(30-31) twin in MoP (WC prototype); r2SCAN meta-GGA (remark: not checked against measurements; the cut leaves faces that lie above the crystal's plain ones); work of separation, W_sep: 3.50 J/m^2